formula  space group  case  functional  volume [Å³ per atom]
BaSrTi2O6  P4/mmm  -0.8% uniaxial strain along [001]  AM05  12
W4MoN5  Cm  +2% uniaxial strain along [100]  PET-MAD-S 1.6 (machine-learned potential)  10
ScCdInO₄  R3m  under 6 GPa pressure  PBE  14
RbGaO₂  Fd3̄m  +2% (001) biaxial strain  LDA  18
Ga4PAs3  Amm2  +1.2% uniaxial strain along [100]  SevenNet-l3i5 (machine-learned potential)  23
Mg₅ZnO₆  Cmmm  +0.5% (001) biaxial strain  PBEsol  9
ordered TlIn₀.₅Ga₀.₅Se₂  I4̄2m  -  PBEsol  26
GaAlN2  Pmn21  at 2 GPa  TPSS  11